* Si: silicon with 2 As added and 3 Si removed, structure 12650c: PBEsol energy relative to the initial configuration -0.88 eV
* HfO2: monoclinic HfO2 with 2 Ti and 2 H added, and 2 Hf removed, structure 920ceb: PBEsol energy relative to the initial configuration -0.13 eV
* In2O3: In2O3 with 3 O and 1 H added, in charge state −1, structure b9f852: PBEsol energy relative to the initial configuration -0.46 eV
* WS2: monolayer WS2 with 3 W removed, structure 896df9: r²SCAN energy relative to the initial configuration 0.11 eV
* SiC: 4H-SiC with 1 C, 1 N and 1 O added, and 2 Si removed, structure 24a540: PBEsol energy relative to the initial configuration -14.91 eV
* SiO2: α-quartz with 2 O added, structure bef357: PBEsol energy relative to the initial configuration -1.03 eV
* ZrO2: monoclinic ZrO2 with 2 Al and 1 Cl added, and 2 Zr removed, in charge state −1, structure 8a3fea: r²SCAN energy relative to the initial configuration -0.73 eV
* Al2O3: α-Al2O3 with 1 C, 2 O and 2 H added, and 1 Al removed, in charge state −1, structure 065e8f: PBEsol energy relative to the initial configuration -2.77 eV
* Ge: germanium with 3 O added, structure 7c01a7: PBEsol energy relative to the initial configuration -0.35 eV